Ir substituting for Ta in amorphous Ta$_{50}$N$_{32}$O$_{18}$, mean over sites by DFT-r2SCAN (remark: not checked against measurements; a learned potential made the glass; only 1 site gave a value; sites were chosen for an easy hop of the host's atom) → relative activation energy for vacancy hopping vs Ta (barrier difference less binding) 0.04 eV